DFT results

r²SCAN run on polar o-phase HfO2 with Zr on 75% of cation sites, the dopants occupying neighbouring cation planes one after another, perpendicular to the Pca2_1 c axis, stress-free Zr24Hf8O64 supercell, uniform ferroelectric switching through the tetragonal phase (remark: not checked against measurements) finished: energy barrier to polarisation reversal, ΔE_b = 50.2 meV per formula unit, ΔE(reversed − initial), same dopant site occupancy = 0.0 meV per formula unit, spontaneous polarization P_s (half the switched charge along c) = 51.8 μC/cm2
r²SCAN+rVV10 run on Pca2₁ HfO2 with 6.25% Sr on cation sites and compensating vacancies on 3.12% of O sites, dopants filling adjacent cation planes perpendicular to the b axis in turn, unstressed, Hf30Sr2O62 simulation cell, polarization switching of 32 f.u. along the lowest unconstrained path identified (remark: not checked against measurements; may be too low) finished: energy barrier to polarisation reversal, ΔE_b = 48.0 meV per formula unit
r²SCAN+rVV10 run on Y,Ge-codoped polar orthorhombic (Pca2_1) HfO2 with Y on 12.5% and Ge on 6.25% of the cation sites and compensating vacancies on 3.12% of the O sites, unstressed, a single quasi-random Hf26Y4Ge2O62 supercell, uniform P reversal in which polar and spacer layers trade places (remark: not checked against measurements) finished: energy barrier to polarisation reversal, ΔE_b = 40.7 meV per formula unit, ΔE(reversed − initial), same dopant site occupancy = 15.4 meV per formula unit, spontaneous polarization P_s (half the switched charge along c) = 41.2 μC/cm2
GGA-PBEsol run on Y-doped wurtzite AlN with Y on 16.7% of cation sites, filling adjacent (0001) planes one after another, unstressed, Al40Y8N48 simulation cell, polarization switching of 48 f.u. along the lowest unconstrained path identified (remark: not checked against measurements) finished: energy barrier to polarisation reversal, ΔE_b = 52.2 meV per formula unit
GGA-PBEsol run on polar Pca2₁ phase of ZrO2 with 6.25 cat.% Y and 6.25 cat.% Ta, (001) film, in-plane biaxial strain -2%, a single quasi-random Zr28Y2Ta2O64 configuration, best (lowest) unconstrained path found for reversing P in 32 f.u. (remark: not checked against measurements) finished: energy barrier to polarisation reversal, ΔE_b = 29.8 meV per formula unit
r²SCAN+rVV10 run on wurtzite AlN alloyed with Lu at 33.3% of the cation sites, uniform switching path through layered-hexagonal, (0001) film, ε_biax = 0%, one quasirandom Al32Lu16N48 cell (remark: not checked against measurements) finished: energy barrier to polarisation reversal, ΔE_b = 317.4 meV per formula unit, ΔE(reversed − initial), same dopant site occupancy = 1.9 meV per formula unit, spontaneous polarization P_s (half the switched charge along c) = 109.2 μC/cm2
GGA-PBEsol run on ZrO2 (Pca2₁) doped with Sn at 25% of the cation sublattice, cell relaxed to zero stress, single Zr24Sn8O64 SQS, lowest-energy polarization inversion path found with no imposed uniformity, 32 f.u. (remark: not checked against measurements; its saddle is one of uniform reversal) finished: energy barrier to polarisation reversal, ΔE_b = 20.5 meV per formula unit
r²SCAN run on wurtzite GaN alloyed with Lu at 16.7% of the cation sites, (0001) film, in-plane biaxial strain +1%, a single quasi-random Ga40Lu8N48 configuration, best (lowest) unconstrained path found for reversing P in 48 f.u. (remark: not checked against measurements) finished: energy barrier to polarisation reversal, ΔE_b = 90.4 meV per formula unit
HSE06 on r²SCAN+rVV10 geometries run on wurtzite Al0.67Sc0.33N alloyed with Y at 8.33% of the cation sites, uniform switching path through layered-hexagonal, (0001) film, ε_biax = -2%, one quasirandom Al28Sc16Y4N48 cell (remark: not checked against measurements) finished: energy barrier to polarisation reversal, ΔE_b = 354.6 meV per formula unit
DFT-LDA run on wurtzite Al0.83Sc0.17N alloyed with Gd at 4.17% of the cation sites, zero stress, single Al38Sc8Gd2N48 SQS, homogeneous polarization switching via the nonpolar h-BN-like phase (remark: not checked against measurements) finished: energy barrier to polarisation reversal, ΔE_b = 128.1 meV per formula unit, ΔE(reversed − initial), same dopant site occupancy = 0.8 meV per formula unit
HSE06 on r²SCAN+rVV10 geometries run on polar o-Hf0.5Zr0.5O2 with 6.25% of the cations replaced by Ga and 1.56% of the O sites left vacant as compensation, (001) film with ε_xx = ε_yy = +2% in the film plane, one Hf15Zr15Ga2O63 SQS supercell, all polar units switched together via the tetragonal phase (remark: not checked against measurements; the tetragonal structure is distorted) finished: energy barrier to polarisation reversal, ΔE_b = 25.5 meV per formula unit
HSE06 on r²SCAN+rVV10 geometries run on Hf0.5Zr0.5O2:(Ta,N) in the polar Pca2₁ phase, 6.25% cation-site Ta and 3.12% anion-site N, 0 GPa, one Hf15Zr15Ta2O62N2 quasirandom supercell, spatially uniform +P to −P switching, tetragonal pathway (remark: not checked against measurements) finished: energy barrier to polarisation reversal, ΔE_b = 57.1 meV per formula unit
GGA-PBEsol run on wurtzite AlN, (0001) film at -1% biaxial strain, uniform polarization reversal through the layered hexagonal structure (remark: not checked against measurements) finished: energy barrier to polarisation reversal, ΔE_b = 478.8 meV per formula unit
GGA-PBEsol run on wurtzite AlN alloyed with La at 4.17% of the cation sites, zero stress, single Al46La2N48 SQS, homogeneous polarization switching via the nonpolar h-BN-like phase (remark: not checked against measurements) finished: energy barrier to polarisation reversal, ΔE_b = 224.5 meV per formula unit, ΔE(reversed − initial), same dopant site occupancy = 0.0 meV per formula unit, spontaneous polarization P_s (half the switched charge along c) = 130.5 μC/cm2
GGA-PBEsol run on polar o-HfO2 with 18.8% of the cations replaced by Sb and 4.69% of the O sites left vacant as compensation, cell relaxed to zero stress, single Hf26Sb6O61 SQS, lowest-energy polarization inversion path found with no imposed uniformity, 32 f.u. (remark: not checked against measurements) finished: energy barrier to polarisation reversal, ΔE_b = 40.5 meV per formula unit
DFT-LDA run on polar o-Hf0.5Zr0.5O2 with 12.5% of the cations replaced by Fe and 3.12% of the O sites left vacant as compensation, 0 GPa, one Hf14Zr14Fe4O62 quasirandom supercell, spatially uniform +P to −P switching, tetragonal pathway (remark: not checked against measurements) finished: energy barrier to polarisation reversal, ΔE_b = 69.4 meV per formula unit, ΔE(reversed − initial), same dopant site occupancy = 61.0 meV per formula unit, spontaneous polarization P_s (half the switched charge along c) = 45.9 μC/cm2